At the PET-MAD-S 1.6 (machine-learned potential) level, Ga6As5N (P31m) shows a longitudinal sound velocity vl (polycrystalline) of 5.037 km s⁻¹, a transverse wave speed cT in a polycrystalline solid of 2.936 km s⁻¹ and a Debye temperature from elastic constants of 354.6 K.